compound  space group  system  functional  E$_{vac}$ − E$_{CBM}$ [eV]
In4As3Sb  P3m1  (11-20) surface, 8.9 Å film  PBE+D3(BJ)  3.8